Q: What does r²SCAN-D4//ωB97X-D3(BJ) give for the reactant complex of the gas-phase protolysis Al(CH3)2Cl + CH3C(O)OH → Al(CH3C(O)O)(CH3)2 + HCl (singlet) (remark: not checked against measurements)?
A: The relative enthalpy at 298 K (vs. separated reactants) is -128.5 kJ/mol.

Q: What does rev-vdW-DF2 give for the sublimation 1/2 Ir2(cod)2Cl2(s) → IrC8ClH12(g) (molecular crystal, space group Pbca, 8 formula units per primitive cell) (remark: this method missed its lab check on differences between like compounds; this functional's sublimation energies depend on the pseudopotentials)?
A: The energy of sublimation in the static-lattice approximation is 197.2 kJ/mol and the Δ_subH at 298 K (approximated by static Δ_subE − 2RT) is 192.2 kJ/mol.

Q: What does rev-vdW-DF2//r²SCAN+rVV10 give for the reaction OH* + AcOH → OAc* + H2O (surface group's replacement) on hydroxylated anatase-phase TiO2 (001), terminal OH site density 4.7 per nm² (1.28 nm² supercell) (remark: not checked against measurements; a higher saddle may lie on the way; the saddle covers only a later part of the step; the saddle covers only part of the step)?
A: The ΔE‡_rev (adsorbed products) is 0.05 eV.

Q: What does harmonic transition-state theory on RPBE//rev-vdW-DF2 give for the reaction CH3CH2I* → CH3CHI* + H* on Mo(110) precovered with 1.7 PhEt per nm² (1.75 nm² cell, PhEt: ethylbenzene) (remark: the barrier may be far too high, as the path may not begin at the reactant's lowest pose; the layer rearranges into a higher form than its reference, and a lower one may exist; the search may have missed a lower arrangement of the layer; the path may rise further; only an estimate, as no saddle converged; further bonds break past the saddle)?
A: The log10 of the forward rate constant in s⁻¹ at 200 °C is -8.1, the log10 of the forward rate constant in s⁻¹ at 300 °C is -4.4 and the log10 of the forward rate constant in s⁻¹ at 400 °C is -1.7.

Q: What does HSE06 ΔSCF on r²SCAN geometries give for a Ga atom (neighbours O at 1.83, 1.84, 1.85, 1.99 and 2.08 Å; nearest metal Ga at 2.86 Å) in amorphous multicomponent oxide with In, Ga and Zn cations in a mole ratio of 1:2:1 (quenched structure 6, no defects) (remark: not checked against measurements; a learned potential made the glass)?
A: The ΔE_B(Ga 2p) with respect to the pristine-film Ga average is -0.34 eV.

Q: What does RPBE//rev-vdW-DF2 give for Si2Cl6* dissociation to 2 SiCl3* on NiSi(111) (mixed Ni/Si termination) with a PF3 coverage of 2.6 nm⁻² (supercell area of 1.16 nm²) (remark: only an estimate, as no saddle converged; further bonds break past the saddle; the reactant is unbound in this method, so this means little)?
A: The energy barrier for the surface reaction from the adsorbed initial state is 3.13 eV.

Q: What does binary-encounter-Bethe (BEB) theory on G0W0 levels//ωB97X-D3(BJ) give for gaseous Mo(NtBu)2 (name: bis(tert-butylimido)molybdenum) (remark: not checked against measurements; a ground state's spin is unsure)?
A: The total electron ionization cross section at 8 eV is 0.293 Å², the total electron ionization cross section at 10 eV is 1.22 Å², the total electron ionization cross section at 12 eV is 2.76 Å², the total electron ionization cross section at 15 eV is 6.69 Å², the total electron ionization cross section at 20 eV is 14.6 Å² and the total electron ionization cross section at 30 eV is 25.4 Å².

Task: estimate the r²SCAN result for a Ga atom (bonded to 5 O; 3.96 Å from the defect) at an O vacancy (charge +2; the missing O was bonded to 3 Ga; nearest metals Ga at 1.6 Å, Ga at 2.3 Å, Ga at 3.0 Å, Ga at 3.2 Å and Ga at 3.3 Å) in amorphous multicomponent oxide with In, Ga and Zn cations in a mole ratio of 1:4:1 (remark: not checked against measurements; a learned potential made the glass; includes a lasting rearrangement of the glass; without the cell's charged background, about 0.2 eV higher per unit of positive charge; with the core hole its sign may differ).
Answer: initial-state ΔBE(Ga 1s) vs. the Ga mean in the defect-free film -0.08 eV and initial-state Ga 1s core-level binding energy shift relative to the same atom in the defect-free structure 0.09 eV

Task: estimate the BEEF-vdW on rescaled rev-vdW-DF2 geometries result for subsurface interstitial O under the Si-terminated C49-TiSi2(021) surface (axes a < c < b, 1.2 O atoms/nm², most stable site 2.37 to 4.73 Å deep) (remark: the same calculation in rev-vdW-DF2 missed its lab check on pure metals; the real surface would probably be partly covered by its own adatoms).
Answer: absorption energy E_abs (O from gaseous H2O minus H2, negative values exothermic) 1.86 eV and energy relative to the O adatom 3.07 eV

Task: estimate the GGA-PBEsol result for V on Al's site in alpha-Al2O3 (space group R-3c) (neutral, 2 unpaired electrons) (remark: sensitive to a small gap between the defect's levels).
Answer: force constant k of the V–O stretch (3 nearest O atoms) 7.7 eV/Å² and bond-stretching force constant k between V and its 4th through 6th closest O atoms 5.6 eV/Å²

Q: What does PBEsol on r²SCAN geometries give for a substitutional nickel impurity at the rhodium site in RhSi (rhodium monosilicide) (space group Pnma) (remark: not checked against measurements)?
A: The Ni impurity formation energy, referenced to bulk Ni and bulk Rh is 0.72 eV.

Task: estimate the GGA-PBEsol result for the band of the antisymmetric Hf-Cl stretch of Cl bonded to Hf and Rh (one mode per cell) at the reacting site after the step HfCl4 → HfCl3* + Cl* on clean Rh(111) (1.0 nm² surface cell) (remark: the product may have lower forms).
Answer: average length of the stretching bonds 2.393 Å

Q: What does RPBE//r²SCAN+rVV10 give for the reaction O-H* + O-AlMe(OiPr)* → (O)2Al(OiPr)* + CH4 (later ligand exchange; following O-H* + AlMe2(OiPr) → O-AlMe(OiPr)* + CH4; the grafted Al is bonded to one O and one OH of the surface) on amorphous Ta2O5 with 4.7 OH per nm² (1.27 nm² cell) (remark: r2SCAN+rVV10 missed its lab check on barriers; may be largely strain; one patch of a glass that a learned potential made)?
A: The barrier height is 0.93 eV and the ΔE‡_rev (adsorbed products) is 1.53 eV.

Q: What does RPBE//rev-vdW-DF2 give for the bond-breaking step CH3OH* → CH3O* + hydrogen adatom on iridium (211) with a preadsorbed CO density of 9.1 nm⁻² (supercell area of 1.09 nm²) (remark: any barrier to entering the layer is left out)?
A: The E_a,app (from the gas-phase reactant) is 1.45 eV.

Task: estimate the RPBE result for Ta/Mg(0001) (single adatom) (remark: the same calculation in r2SCAN+rVV10 missed its lab check on metal adatoms).
Answer: E_ad, free-atom reference (negative for exothermic adsorption) -2.496 eV

Q: What does LAK on r²SCAN geometries give for W-doped MgZnO2 (Pmc2₁), 12.5% W_Zn, 2.6×10²¹ cm⁻³ (ordered alloy host, neutral dopants in a periodic supercell, lattice fixed at undoped r2SCAN values, C_s site, without spin-orbit coupling) (remark: not checked against measurements; the host is distorted throughout the cell; another form is close in energy, and other methods may prefer it)?
A: The computed E_g between filled and empty bands (doped supercell, sampled k-points) is 1.448 eV.